When BSi2P (I-42d) is calculated with AFQMC, the cohesive energy is 4.946 eV/atom.